HSE gives GaAl$_2$P$_3$ (Imm2, no. 44) a calculated band gap of 2.3 eV.
HSE gives MnSnS4 (P2/m) a net magnetization of 0.5 Bohr magnetons per atom.
HSE gives Li$_2$HgSiSe$_4$ (I$\bar{4}$, no. 82) a ΔH$_f$ of -0.8 eV atom⁻¹.
r2SCANh predicts that AcScTeO6 (P312) (+2% uniaxial strain along [0001]) has a calculated E$_g$^dir of 4.655 eV, a strain energy of 2.153 meV per atom and a uniaxial stress (+ tensile, − compressive) of 2.382 GPa.
GW (G0W0 from r2SCAN) gives AgRhPbS$_4$ (Imma, no. 74) a calculated E$_g$^dir of 0.600 eV.
PET-OMat-S (machine-learned potential) gives HfRuRhGa (F-43m) (+4.5% biaxial strain in the (001) plane, other dimensions held) (remark: without LO-TO splitting) a highest Γ-point phonon frequency of 183 cm^-1.
r2SCAN+SOC predicts that SrAgLiSi$_2$ (I$\bar{4}$m2, no. 119) (on the lattice of SrAgCuSi2) has a N(E) within ~0.2 eV of E$_F$ of 0.335 states/eV per atom.
LDA gives HfNbCGa (P6$_3$mc, no. 186) a V/N of 15 Å3/atom.
PET-OMat-S (machine-learned potential) predicts that Y$_3$As$_2$Bi (P$\bar{3}$m1, no. 164) (+0.8% biaxial strain in the (0001) plane) has a strain energy of 1.081 meV per atom and a mean in-plane stress (negative in compression) of 0.804 GPa.
r2SCAN+D3(BJ) predicts that nitrogen monosulfide (P2$_1$/c, no. 14) (at 1.5 GPa) (remark: doubtful: a label or description may not fit the structure that was computed) has a wavenumber of the lowest-lying optical phonon at the Brillouin zone centre (negative if imaginary) of 103.9 cm^-1.
GGA-PBEsol gives SrMg$_2$Si$_2$ (I4/mmm, no. 139) an elastic stiffness coefficient c$_{33}$ of 107.1 GPa, an elastic stiffness coefficient c$_{44}$ of 38.84 GPa, a direction-averaged Drude plasma frequency of 3.176 eV, an ab-plane unscreened plasma frequency of 3.108 eV, a bare c-axis plasma frequency ω$_p$,c of 3.308 eV and a basal-plane resistivity scaling figure of merit (ρ$_{0λ}$) of 29.84 10⁻¹⁶ Ω m².
HISS+SOC gives YRu$_2$GeSi (Fmm2, no. 42) a calculated band gap of 0.0 eV.